r2SCAN run on CaMgAgAuZn (C2221) finished: mean interatomic distance between silver and its 5 nearest neighbouring atoms = 2.712 Å